[PET-MAD-S 1.6 (machine-learned potential)] RbSbTe2 (R3m): shear modulus (Hill average) = 12.87 GPa, Young's modulus (Hill average) = 33.00 GPa, elastic constant C11 = 39.51 GPa, elastic constant C12 = 17.07 GPa, elastic constant C13 = 17.49 GPa, elastic constant C33 = 43.88 GPa
[PET-OMat-S (machine-learned potential)] V2HfMoO8 (Cmm2) (remark: doubtful: it relaxed to a cell whose proportions differ from the given one's by over 8%): shear modulus (Hill average) = 88.35 GPa, Young's modulus (Hill average) = 233.0 GPa, Poisson's ratio (Hill average) = 0.318, longitudinal speed of sound in a polycrystal = 7.333 km/s, transverse speed of sound in a polycrystal = 3.786 km/s, elastic Debye temperature = 562.0 K
[MACE-MPA-0 (machine-learned potential)] CsO4I (I41/amd): shear modulus (Hill average) = 4.44 GPa, Young's modulus (Hill average) = 11.92 GPa, elastic constant C11 = 19.84 GPa, elastic constant C12 = 3.98 GPa, elastic constant C13 = 10.89 GPa, elastic constant C33 = 30.97 GPa
[MACE-MPA-0 (machine-learned potential)] W7Cr6 (R-3m): shear modulus (Hill average) = 97.73 GPa, Young's modulus (Hill average) = 261.2 GPa, elastic constant C11 = 387.7 GPa, elastic constant C12 = 198.9 GPa, elastic constant C13 = 200.9 GPa, elastic constant C33 = 417.3 GPa
[PET-OMat-S (machine-learned potential)] Sc4IrCu2In (R-3m): shear modulus (Hill average) = 38.68 GPa, Young's modulus (Hill average) = 102.1 GPa, elastic constant C11 = 151.9 GPa, elastic constant C12 = 77.87 GPa, elastic constant C13 = 53.58 GPa, elastic constant C33 = 176.5 GPa
[PET-OMat-S (machine-learned potential)] Ti4CrAlN2 (P-6m2): shear modulus (Hill average) = 38.01 GPa, Young's modulus (Hill average) = 105.9 GPa, elastic constant C11 = 209.9 GPa, elastic constant C12 = 157.1 GPa, elastic constant C13 = 112.6 GPa, elastic constant C33 = 298.7 GPa
[MACE-MPA-0 (machine-learned potential)] Co2AuSn4 (R-3m): shear modulus (Hill average) = 41.23 GPa, Young's modulus (Hill average) = 108.6 GPa, elastic constant C11 = 147.6 GPa, elastic constant C12 = 71.08 GPa, elastic constant C13 = 68.48 GPa, elastic constant C33 = 182.0 GPa
[SevenNet-0 (machine-learned potential)] ZrCu2Si2 (I4/mmm): shear modulus (Hill average) = 40.41 GPa, Young's modulus (Hill average) = 110.2 GPa, elastic constant C11 = 164.7 GPa, elastic constant C12 = 118.6 GPa, elastic constant C13 = 107.0 GPa, elastic constant C33 = 216.7 GPa
[MACE-MPA-0 (machine-learned potential)] MoCo2 (P63/mmc): shear modulus (Hill average) = 94.86 GPa, Young's modulus (Hill average) = 247.4 GPa, elastic constant C11 = 338.7 GPa, elastic constant C12 = 138.9 GPa, elastic constant C13 = 143.9 GPa, elastic constant C33 = 366.8 GPa
[EAM (force field)] Co4Pt5Ni4 (I4/m): shear modulus (Hill average) = 54.90 GPa, Young's modulus (Hill average) = 151.0 GPa, elastic constant C11 = 246.8 GPa, elastic constant C12 = 169.6 GPa, elastic constant C13 = 183.3 GPa, elastic constant C33 = 249.2 GPa
[Stillinger-Weber (force field)] Cd3Hg2Se2S3 (Imm2): shear modulus (Hill average) = 30.16 GPa, Young's modulus (Hill average) = 77.43 GPa, highest zone-centre vibration of the computed cell = 363.8 cm⁻¹, energy of mixing from Cd3Hg2Se5 and Cd3Hg2S5 in the Imm2 structure = 1.719 meV/atom, Poisson's ratio (Hill average) = 0.284, longitudinal speed of sound in a polycrystal = 3.975 km/s
[PET-OMat-S (machine-learned potential)] Hf5Sn3B4N4 (Cm): shear modulus (Hill average) = 61.14 GPa, Young's modulus (Hill average) = 153.7 GPa, highest zone-centre vibration of the computed cell = 869.5 cm⁻¹, Poisson's ratio (Hill average) = 0.257, longitudinal speed of sound in a polycrystal = 4.443 km/s, transverse speed of sound in a polycrystal = 2.540 km/s